{"formula": "L11 PtCu", "xc": "LAK", "remark": "not checked against measurements", "spin-summed Fermi surface area [Å⁻²]": 36.9, "average carrier speed at the Fermi level [×10⁵ m/s]": 8.87, "DOS at E_F [states/(eV atom)]": 0.362}
{"formula": "amorphous Al2O3 with 7.2 OH/nm²", "case": "MoO2Cl2 adsorbed on a full inhibitor layer of phenol (bound by phenol + OH* → C6H5O* + H2O; 3.6 per nm²), less one molecule per cell,, simulation cell cross-section 1.11 nm²", "xc": "transition-state theory on optB88-vdW//r²SCAN+rVV10", "remark": "not checked against measurements; one patch of a glass that a learned potential made; the slab has a lower form; with estimated vibrations", "activation energy for molecular desorption from the Arrhenius equation at 400 °C [eV]": 1.24, "base-10 logarithm of the rate constant for desorption of the intact molecule in s⁻¹ at 250 °C": 6.1, "base-10 logarithm of the rate constant for desorption of the intact molecule in s⁻¹ at 400 °C": 8.7, "base-10 logarithm of the rate constant for desorption of the intact molecule in s⁻¹ at 550 °C": 10.4}
{"formula": "polar orthorhombic (Pca21) ZrO2 with Sr on 3.12% of the cation sites and Ta on 6.25% of the cation sites", "case": "cell and ions relaxed to zero stress, single Zr29Ta2SrO64 SQS cell, single-domain state, 1 along the long axis, 3 along P measured from the fluorite phase", "xc": "DFT (LDA)", "remark": "not checked against measurements", "second-order elastic constant C44 [GPa]": 85, "second-order elastic constant C55 [GPa]": 91, "second-order elastic constant C66 [GPa]": 127}
{"formula": "reaction 1/2 [IrCl3]2(g) + 3 HCOOH(g) → Ir(s) + 3 CO2(g) + 3/2 H2(g) + 3 HCl(g)", "xc": "ωB97M(2) with measured sublimation enthalpies", "remark": "the same calculation in ωB97M-V missed its lab check", "298 K reaction enthalpy [eV]": -2.37}
{"formula": "gaseous BCl2(PH3)", "case": "name: dichloro(phosphine)boron", "xc": "ωB97M-V//ωB97X-D3(BJ)", "B(2p) character of the hole left by vertical ionisation [%]": 36, "Cl(3p) character of the hole left by vertical ionisation [%]": 20, "H(1s) character of the hole left by vertical ionisation [%]": 17, "P(3p) character of the hole left by vertical ionisation [%]": 8, "ionized-orbital character not attributable to occupied free-atom shells (vertical ionization) [%]": 16, "r_rms of the orbital vacated on vertical ionisation [angstrom]": 1.9}
{"formula": "low-cristobalite SiO2 (101) facet carrying trimethylsilyloxy groups at 2.4/nm² and OH at 2.4/nm²", "case": "F atom (bonded to C of the surface; accepting an H bond from O) of reacted F2 (split into F (on Si) and CH3F (with CH3 from the slab, with no bond to the surface)), coverage 0.61 × 10¹⁴ cm⁻²", "xc": "r²SCAN on r²SCAN+rVV10 geometries", "remark": "one of several forms of this termination; other products may be lower", "net Bader charge of the fluorine atom in the ground state [e]": -0.69, "F Bader charge (core-hole state, incl. hole charge) [e]": 0.05, "increase in the adsorbate's Bader electron population with the core hole (an overestimate of the charge transfer)": 0.27}
{"formula": "CHNH2* → CHNH* + H* on N/Ti-terminated TiN(100)", "xc": "optB88-vdW//rev-vdW-DF2", "remark": "the same calculation in rev-vdW-DF2 missed its lab check; the barrier may be too low, as DFT didn't follow the whole path", "activation barrier relative to the adsorbed reactant [eV]": 0.99}
{"formula": "chlorinated monoclinic HfO2(-111), with 9.2 Cl per nm²", "case": "reaction Hf* + Cl* + C2H6(g) → Hf(C2H5)* + HCl(g) at a top Hf atom (originally bonded to 4 O and 3 Cl), 1.31 nm² cell", "xc": "RPBE//r²SCAN+rVV10", "remark": "not checked against measurements; includes the strain of a crowded layer; may include a rearrangement of the surface", "ΔE_rxn for the ligand-uptake step [eV]": 0.29}